r2SCAN+rVV10 with HSE06 band edges run on cristobalite-like GeSe2 (space group #122), Re_Ge (remark: spin-orbit coupling matters here, and is left out; less sure for a partly filled d or f shell; a charge may not be stable) finished: (+2/+1) defect level above the top of the valence band = 0.13 eV, (+2/+1) defect level below the bottom of the conduction band = 2.24 eV, (-2/-3) defect level above the top of the valence band = 2.28 eV, (-2/-3) defect level below the bottom of the conduction band = 0.10 eV
r2SCAN+rVV10//rev-vdW-DF2 run on HCOO/Ru(0001) precovered with hfac at a density of 1.3 nm⁻², 1.59 nm² cell, hfac: hexafluoroacetylacetonate (remark: the same calculation in rev-vdW-DF2 missed its lab check on clean surfaces) finished: formation energy referenced to gas-phase H2O, CH4 and H2 = 0.56 eV
transition-state theory with Eckart tunneling on CCSD(T)//ωB97X-D3(BJ) run on protonolysis reaction SiHI2OCH3(g) + CH3OH(g) → SiI2(OCH3)2(g) + H2(g) (remark: the same calculation in ωB97M-V missed its lab check on rates; its basis overbinds saddles with such heavy atoms, so the barrier is probably too low) finished: log10(k∞/cm³ molecule⁻¹ s⁻¹) at 100 °C = -30.4, log10(k∞/cm³ molecule⁻¹ s⁻¹) at 200 °C = -27.2, log10(k∞/cm³ molecule⁻¹ s⁻¹) at 300 °C = -25.1, log10(k∞/cm³ molecule⁻¹ s⁻¹) at 400 °C = -23.6
r2SCAN meta-GGA run on Ga2O3 (amorphous), H atom (neighbours Ga at 1.53 Å (which has 3 O); nearest O at 2.23 and 2.66 Å) at interstitial H (charge -1; as H on metal; nearest metals Ga at 1.5 Å, Ga at 2.6 Å, Ga at 2.6 Å, Ga at 2.7 Å and Ga at 3.4 Å) (remark: such values missed their lab check, which had only other elements; a learned potential made the glass; usually not the lowest form at this charge) finished: ²H quadrupole coupling constant C_Q = 0.085 MHz, asymmetry ηQ of the quadrupole coupling tensor = 0.02
HSE06 hybrid DFT run on α-TeO2 (space group P41212), Ir on Te's site, with the pure elements as reservoirs (remark: a hybrid suits this metal reservoir poorly; not checked against measurements) finished: E_form at the VBM (q = -2) = 7.48 eV, E_form at the VBM (q = -3) = 10.20 eV
GGA-PBEsol run on wurtzite SrO with 4 Be for Sr in 16 formula units, one quasi-random cell, stress-free (remark: not checked against measurements; the wurtzite cell is probably only metastable; the wurtzite cell's phonons weren't tested) finished: ΔE relative to the rocksalt (B1) structure = 66.5 meV per formula unit
DD-PBE0 on HSE06 geometries run on sinoite (Si2N2O), P_Si–P_Si complex, charge -1, spin 1/2, about C1 symmetry, nucleus: Si with 1 O at 1.63 Å and 3 N at 1.70 to 1.74 Å, 3.8 Å from the atom with the most spin (remark: this charge is never the stable one; the isotropic part lacks core polarization) finished: isotropic hyperfine interaction with the ²⁹Si nucleus = -3.68 MHz, axial component b of the ²⁹Si hyperfine tensor (A∥ = a + 2b) = -0.52 MHz
r2SCAN+rVV10//rev-vdW-DF2 run on Si(CH3)(CHCH2)(ads) → SiCH3(ads) + CH2CH(ads) on η2-phase CuAl(001), Al/Cu-terminated, Miller indices referred to axes b < c < a (remark: the same calculation in rev-vdW-DF2 missed its lab check) finished: reaction barrier measured from the adsorbed reactant = 1.14 eV
harmonic transition-state theory on r2SCAN+rVV10//rev-vdW-DF2 run on reaction Ir(MeCp)(cod)* → Ir(cod)* + (MeCp)* on Ir(211) precovered with 7.7 O per nm², 1.82 nm² cell, cod: 1,5-cyclooctadiene (remark: the same calculation in rev-vdW-DF2 missed its lab check on clean surfaces' barriers; may be too fast, as any rise to the separated fragments isn't counted) finished: log10(reaction probability per collision from the gas) at 300 °C, site blocking by the layer ignored = 0.0
LAK on r2SCAN geometries run on bulk Si (Fd-3m) containing O_Si defects at a site fraction of 1.56% (7.7×10²⁰ cm⁻³), periodic array of neutral dopants, at the undoped r2SCAN lattice, site symmetry mm2, no spin-orbit coupling (remark: not checked against measurements) finished: energy shift on doping of the lowest component of the split conduction band minimum = 0.007 eV, CB-edge spectral weight in the lowest split level = 78 %, conduction band edge shift ΔEc on doping (second-lowest split level) = 0.142 eV, spectral weight of the first excited sublevel of the split conduction band minimum (CBM) = 16 %
HSE06-D3(BJ)//r2SCAN+rVV10 run on α-cristobalite SiO2(101) surface with 4.9 single silanol groups/nm², reaction O-H* + BCl3 + NH3 → O-BCl2* + NH3·HCl (first ligand exchange), 1.63 nm² cell finished: calculated energy gap of the unreacted thin slab including surface states = 7.75 eV, slab HOMO energy vs. vacuum before reaction = -9.19 eV, slab LUMO energy relative to vacuum before the reaction step = -1.44 eV
LAK on r2SCAN geometries run on amorphous indium zinc oxide with an atomic In:Zn ratio of 1:3, Zn atom (neighbours O at 1.85, 1.87 and 2.04 Å; nearest metal Zn at 2.87 Å; 2.71 Å from the defect) at an O vacancy holding one H (charge 0; as H on metal; the missing O was bonded to 4 Zn; nearest metals Zn at 1.9 Å, Zn at 2.1 Å, Zn at 2.1 Å, Zn at 2.7 Å and Zn at 3.3 Å) (remark: not checked against measurements; a learned potential made the glass; the structure isn't a minimum in HSE06; it may ionize in a larger cell; the isotropic part lacks core polarization; this form is never the stable one in HSE06) finished: isotropic part of the ⁶⁷Zn hyperfine interaction = 87.0 MHz, ⁶⁷Zn HFC tensor principal value of least magnitude = 77.0 MHz, zinc-67 principal hyperfine parameter A of intermediate magnitude = 82.0 MHz, ⁶⁷Zn HFC tensor principal value of greatest magnitude = 102 MHz
r2SCAN ΔSCF run on amorphous gallium zinc oxide with an atomic Ga:Zn ratio of 5:1, Ga atom (neighbours O at 1.87, 1.88, 1.90 and 1.92 Å; nearest metal Ga at 2.94 Å; 2.16 Å from the defect) at an O vacancy (charge +2; the missing O was bonded to 3 Ga; nearest metals Ga at 1.9 Å, Ga at 2.2 Å, Ga at 2.3 Å, Ga at 3.0 Å and Ga at 3.5 Å) (remark: not checked against measurements; a learned potential made the glass; without the cell's charged background, about 0.2 eV higher per unit of positive charge) finished: EB(Ga 2p) − ⟨EB(Ga 2p, defect-free film)⟩ = 0.56 eV
G0W0@ωB97X-D3(BJ)//ωB97X-D3(BJ) run on gaseous Cu(hfac)2, name: bis(hexafluoroacetylacetonato)copper (remark: not checked against measurements) finished: vertical ionization energy from occupied level 1 (counted from the HOMO, degenerate levels as one) = 10.1 eV, vertical ionization energy from occupied level 2 (counted from the HOMO, degenerate levels as one) = 10.5 eV, vertical ionization energy from occupied level 3 (counted from the HOMO, degenerate levels as one) = 10.5 eV, vertical ionization energy from occupied level 4 (counted from the HOMO, degenerate levels as one) = 11.4 eV, vertical ionization energy from occupied level 5 (counted from the HOMO, degenerate levels as one) = 11.7 eV, vertical ionization energy from occupied level 6 (counted from the HOMO, degenerate levels as one) = 12.0 eV
rev-vdW-DF2 run on Al(CH3)I adsorbate on D0₂₃-type ZrAl3(110), Al termination (remark: some starts fell apart, so it may be short-lived) finished: nearest surface Zr distance from adsorbate Al = 2.81 Å, minimum Al(ads)-Al(surf) bond distance = 2.85 Å, nearest surface Al distance from adsorbate I = 2.78 Å, Al-C bond length of the adsorbed species = 1.98 Å, C-H bond length of the adsorbed species = 1.10 Å, Al-I bond length of the adsorbed species = 2.80 Å
TASK run on an O vacancy with added S near the interface of amorphous La2O3 on amorphous SiO2, 0.5 Å into the amorphous La2O3 from interface 1 (remark: one site in one model; a metastable level in HSE06; includes a wider rearrangement of the stack; the same calculation in HSE06 missed its lab check) finished: +2/+1 CTL referenced to the VBM of amorphous La2O3 = 1.62 eV
r2SCAN meta-GGA run on reconstructed F-terminated amorphous Al2O3, recoil ejection of Al from the surface, kick along the outward normal to the Al atom, which has 3 Al-O and 1 Al-F bonds to the surface and lies 2.74 Å below the highest atom, 1.11 nm² cell at 0 K (remark: not checked against measurements; a learned potential made the glass) finished: rigid dissociation energy for loss of neutral Al (no atoms relaxed) = 17.13 eV
r2SCAN+rVV10//rev-vdW-DF2 run on RuCl4* → RuCl3* + Cl* on Al-terminated RuAl(100) with 14.9 Al/nm² preadsorbed, 1.07 nm² cell (remark: the same calculation in rev-vdW-DF2 missed its lab check on clean surfaces' barriers; the saddle has no imaginary mode on a rigid slab; the layer is metastable; the saddle is mainly another motion than the bond's breaking; may be bound too weakly, as this method favours another spin) finished: saddle-point energy with respect to the gaseous reactant = -6.14 eV, ΔETS relative to the clean surface (gas-phase reference for both) = 0.33 eV
rev-vdW-DF2 run on the reaction Si2Cl6* → SiCl2SiCl3* + Cl* on Mo/Si-terminated tetragonal MoSi2(110) (remark: the barrier may be too low, as DFT didn't follow the whole path; it probably has a faster way to split) finished: d(Cl–Si) at the transition state for the bond being cleaved = 2.86 Å, imaginary frequency of the transition state (magnitude, rigid slab) = 74 cm-1, net Bader charge of the adsorbate at the transition state = -1.03 e, ΔZPE‡ (forward) = -0.01 eV
r2SCAN molecular dynamics run on fluorinated monoclinic HfO2(-111), with 18.3 F per nm², then modified (O replaced by 2 F: 2.3 per nm²), recoil ejection of HfF2 from the surface, kick along the outward normal to the group HfF2 as a whole, which has 5 Hf-F bonds to the surface and whose Hf lies 1.52 Å below the highest atom, 1.31 nm² cell at 0 K (remark: not checked against measurements; may be off, as the trajectory didn't conserve energy well) finished: estimated residual outward kinetic energy of HfF4 after escape, for a recoil energy of 10.04 eV = 0.45 eV
PW6B95-D3(BJ)//ωB97X-D3(BJ) run on the product complex of the gas-phase abstraction Pt(CH3)2(cod) + O → Pt(cyclo[CH2CH2CHCHCH2CHCHCH])(CH3)2 + OH, triplet; cod: 1,5-cyclooctadiene (remark: not checked against measurements) finished: H_rel (298 K, separated reactants as zero) = -135.8 kJ/mol
PBEsol on HSE06 geometries run on anatase TiO2 (space group #141), vanadium incorporated on the Ti sublattice, charge -1, spin 1, about C2v symmetry, nucleus: O with 3 Ti at 1.90 to 2.01 Å, 4.28 Å from the atom with the most spin, mean of 2 alike finished: isotropic hyperfine parameter a for ¹⁷O = -0.91 MHz, ¹⁷O anisotropic hfi parameter (A∥ − a)/2 = 0.06 MHz, e²qQ/h for ¹⁷O = -0.77 MHz, Voronoi spin population of the atom = 0.001 electrons
harmonic transition-state theory on RPBE//rev-vdW-DF2 run on reaction Si2H6* → 2 SiH3* on Si-terminated IrSi(011) (axes b < a < c) precovered with 2.5 CH2CHCH2 per nm², 1.57 nm² cell (remark: it may split as it lands; the path may rise further; only an estimate, as no saddle converged; the reactant is unbound in this method, so this means little) finished: log10(kf/s⁻¹) at 200 °C = -0.4, log10(kf/s⁻¹) at 300 °C = 1.5, log10(kf/s⁻¹) at 400 °C = 2.9
harmonic transition-state theory on optB88-vdW//rev-vdW-DF2 run on C54-TiSi2(111) surface step SiH3N(CH3)2(a) → SiH2N(CH3)2(a) + H(a) (Si-terminated, 4.4 CH3CH(CH3)O/nm² preadsorbed), 1.36 nm² cell (remark: the same calculation in rev-vdW-DF2 missed its lab check on clean surfaces' barriers; the surface itself rearranges; the layer rearranges into a lower form than its reference; an adsorbed state may be short-lived; it may split as it lands; the layer has a lower arrangement that the search missed; counts from the reactant's rearranged layer; the top may be too high, as its layer is in a higher form than the reactant's; the search may have missed a lower arrangement of the layer; may be too fast, as any rise to the separated fragments isn't counted) finished: log10(kf/s⁻¹) at 200 °C = -7.2, log10(kf/s⁻¹) at 300 °C = -4.1, log10(kf/s⁻¹) at 400 °C = -1.9
HSE06 hybrid DFT run on C on Si's site near the interface of SiO2 on the polar faces of 4H-SiC, 1.3 Å into the amorphous SiO2 from interface 1, the Si face, (0001), of 4H-SiC against SiO2, at a site bonded to 4 O (remark: one site in one model) finished: net spin moment of the cell at charge 0 = 0.00 Bohr magnetons, minimum bond length at the C atom (C–O bond), charge state 0 = 1.351 Å, IAO atomic charge of C for the defect in charge state 0 = 0.78 e
HSE06 hybrid DFT run on hexagonal La2O3 (space group P-3m1), N on O's site next to Si on La's site, in its lowest form at each charge (remark: not checked against measurements) finished: formation enthalpy change ΔHf of the defect (q = +2, EF = E_VBM) at -1.5% hydrostatic volumetric strain = -28 meV, formation enthalpy change ΔHf of the defect (q = +2, EF = E_VBM) at +1.5% hydrostatic volumetric strain = 7 meV, strain-induced shift in formation energy under -2% in-plane biaxial strain on (001), q = +2, EF = E_VBM = -315 meV, strain-induced shift in formation energy under +2% in-plane biaxial strain on (001), q = +2, EF = E_VBM = 315 meV, strain-induced shift in formation energy for the lowest-energy defect orientation, uniaxial stress along [100], -1% strain, q = +2, EF = E_VBM = -32 meV, strain-induced shift in formation energy for the lowest-energy defect orientation, uniaxial stress along [100], +1% strain, q = +2, EF = E_VBM = -54 meV
PBEsol ΔSCF on r2SCAN geometries run on TiN(111)/o-Hf0.5Zr0.5O2/TiN(111) heterostructure with extra O at an areal density of 5.6 nm⁻², N atom (bonded to 6 Ti at 2.05 to 2.14 Å; 3.0 Å from the defect's centre; 1.1 Å into the electrode from the electrode's outer plane that the polarization points towards) at C on N's site (1.1 Å into the electrode from the electrode's outer plane that the polarization points towards) in a stack (remark: atoms' shifts narrowly missed their lab check; one small model of the interface; the oxide has a head-to-head domain wall) finished: N 1s core-level shift relative to the same atom in the defect-free structure = -0.10 eV, N 1s initial-state shift referenced to the same atom without the defect = -0.07 eV, screening part of the defect-induced N 1s core-level shift (same atom, with vs. without the defect) = -0.03 eV
HSE06 hybrid DFT run on a regular Ge-Ge bond with added H near the interface of nitrided GeO2 on Ge(001), 1.1 Å into the Ge from interface 2 (remark: one site in one model; the passivant doesn't stay bonded at the defect; not checked against measurements) finished: ΔE_pass (molecular H2 reference, EF at Ge midgap, negative if exothermic) = 0.10 eV
B3LYP-D4/C-PCM run on the transition state in the aqueous cleavage of the Si-H bond of SiH3-H by acid hydrolysis with H3O⁺, 3 further explicit waters, etchant at 1 mol/L, direct path with no adduct; at this point: Si-O forms, Si-H breaks and 3 H transfers finished: interatomic distance r(Si-H) for the bond to the departing group = 1.706 Å, absolute value of the imaginary frequency = 835 cm-1, internuclear distance of the nascent Si–O bond = 1.964 Å, angle between the incoming and leaving groups at the reaction center = 177 °
ωB97M-V//r2SCAN+rVV10 run on CaF2 surface with (111) orientation, reaction Ca(C2H5)* + F* → Ca vacancy + CaF(C2H5)(g) at a top Ca atom (originally bonded to 7 F), 1.52 nm² cell (remark: not checked against measurements) finished: energy change on desorption of the etch product = 6.22 eV
r2SCAN molecular dynamics run on adsorbate-free TiN(100), one impact of a neutral 5 eV Cl atom, incident along the normal, on a line that passes 1.08 Å from N at the top and 1.12 Å from Ti 0.2 Å below the top, slab at 0 K (remark: an atom too slow to escape was removed all the same; one trajectory, not a mean) finished: final Ek(remaining atoms) at t = 249 fs = 2.28 eV, potential-energy increase ΔEp in the final frame, at 249 fs = 2.21 eV, energy transferred to the surrounding solid, modelled by damping, over the full 249 fs trajectory = 1.67 eV
PBEsol ΔSCF on r2SCAN+rVV10 geometries run on bare Rh(111), Mo atom (in Cl2MoO; bonded to O and 2 Cl, and to 2 Rh of the surface) of reacted MoOCl4 (split into Cl2MoO (on Rh) and 2 × Cl (on Rh)), coverage 1.01 per nm² (remark: not checked against measurements; other products may be lower; less sure for a transition metal in a compound) finished: work-function-corrected Mo 3d5/2 binding-energy shift (φ of the adsorbate-free surface added) relative to Mo coordinated by O and 4 Cl in the free MoOCl4 molecule = -5.08 eV